First-principles data

## orthorhombic Ba₃Ag₂In in Cmmm, #65
r2SCAN results
number of 5p electrons per barium atom in filled states: 6.0
centroid of the occupied Ba 5p PDOS (E_F = 0): -14.25 eV
number of 4d electrons per silver atom in filled states: 9.9
centroid of the occupied Ag 4d PDOS (E_F = 0): -4.74 eV
number of 5s electrons per indium atom in filled states: 1.7
centroid of the occupied In 5s PDOS (E_F = 0): -5.00 eV

## C14H20FNOS in P21
r2SCAN+rVV10 results
number of 2p electrons per nitrogen atom in filled states: 3.4
occupied N 2p band center relative to the valence band maximum: -3.73 eV
number of 3p electrons per sulfur atom in filled states: 2.6
occupied S 3p band center relative to the valence band maximum: -4.58 eV
number of 2p electrons per fluorine atom in filled states: 5.2
occupied F 2p band center relative to the valence band maximum: -6.08 eV

## monoclinic Ba₃Sr₈Ca₃ in C2/m, #12
r2SCAN results
number of 5p electrons per barium atom in filled states: 6.0
centroid of the occupied Ba 5p PDOS (E_F = 0): -14.71 eV

## tetragonal Sr₂MnMoO₆ in I4/m, #87
r2SCAN+U results
number of 3d electrons per manganese atom in filled states: 4.9
occupied Mn 3d band center relative to the valence band maximum: -4.24 eV
number of 4d electrons per molybdenum atom in filled states: 3.5
occupied Mo 4d band center relative to the valence band maximum: -5.20 eV
number of 2p electrons per oxygen atom in filled states: 5.1
occupied O 2p band center relative to the valence band maximum: -3.84 eV

## tetragonal Ir₂TiGe in I4/mmm, #139
r2SCAN results
number of 4p electrons per germanium atom in filled states: 3.0
centroid of the occupied Ge 4p PDOS (E_F = 0): -5.34 eV

## monoclinic HfCu₃Zn in P2₁/m, #11
r2SCAN results
number of 5d electrons per hafnium atom in filled states: 3.4
centroid of the occupied Hf 5d PDOS (E_F = 0): -2.54 eV
number of 3d electrons per copper atom in filled states: 9.7
centroid of the occupied Cu 3d PDOS (E_F = 0): -3.50 eV
number of 3d electrons per zinc atom in filled states: 10
centroid of the occupied Zn 3d PDOS (E_F = 0): -7.56 eV

## tetragonal GdPt₂AlSi in P4/nmm, #129
r2SCAN results
number of 3p electrons per aluminum atom in filled states: 2.2
centroid of the occupied Al 3p PDOS (E_F = 0): -3.45 eV
number of 3p electrons per silicon atom in filled states: 2.9
centroid of the occupied Si 3p PDOS (E_F = 0): -4.27 eV

## Ta2Pd9Zn in P4/mmm
r2SCAN results
number of 5d electrons per tantalum atom in filled states: 3.7
centroid of the occupied Ta 5d PDOS (E_F = 0): -4.08 eV
number of 4d electrons per palladium atom in filled states: 9.3
centroid of the occupied Pd 4d PDOS (E_F = 0): -3.87 eV
number of 3d electrons per zinc atom in filled states: 10
centroid of the occupied Zn 3d PDOS (E_F = 0): -7.49 eV

## orthorhombic In₈GaBi₂ in Immm, #71
r2SCAN results
number of 5s electrons per indium atom in filled states: 1.3
centroid of the occupied In 5s PDOS (E_F = 0): -4.69 eV
number of 5p electrons per indium atom in filled states: 1.7
centroid of the occupied In 5p PDOS (E_F = 0): -3.49 eV
number of 4s electrons per gallium atom in filled states: 1.4
centroid of the occupied Ga 4s PDOS (E_F = 0): -5.16 eV

## monoclinic Ca₃Pt₃Ga₈ in C2/m, #12
r2SCAN results
number of 5d electrons per platinum atom in filled states: 9.0
centroid of the occupied Pt 5d PDOS (E_F = 0): -3.75 eV
number of 4s electrons per gallium atom in filled states: 1.2
centroid of the occupied Ga 4s PDOS (E_F = 0): -6.67 eV
number of 4p electrons per gallium atom in filled states: 2.3
centroid of the occupied Ga 4p PDOS (E_F = 0): -3.49 eV

## orthorhombic Pd₁₄CuTe in Amm2, #38
r2SCAN results
number of 5p electrons per tellurium atom in filled states: 3.7
centroid of the occupied Te 5p PDOS (E_F = 0): -5.78 eV

## monoclinic K₂Mg(NH₂)₄ in P2₁/c, #14
r2SCAN results
number of 3p electrons per potassium atom in filled states: 6.0
occupied K 3p band center relative to the valence band maximum: -12.81 eV
number of 2p electrons per nitrogen atom in filled states: 4.6
occupied N 2p band center relative to the valence band maximum: -2.67 eV
number of 1s electrons per hydrogen atom in filled states: 0.4
occupied H 1s band center relative to the valence band maximum: -5.67 eV